{"compound": "ZnCdSeTe", "space_group": "P3m1", "method": "DFT (PBEsol)", "lowest zone-center optical phonon frequency (negative if imaginary) [1/cm]": 38.34}
{"compound": "ordered AlSb0.25As0.75", "space_group": "#215", "method": "MACE-MPA-0 (machine-learned potential)", "lowest zone-center optical phonon frequency (negative if imaginary) [1/cm]": 86.99}